r²SCAN run on interstitial H in amorphous In-W-O with an In/W atomic ratio of 5/1, total charge 0, r(H–In)₁ = 1.92 Å, r(H–In)₂ = 2.39 Å, r(H···O) = 1.92 Å to the nearest O (remark: a learned potential made the glass) finished: Bader charge of H = -0.13 e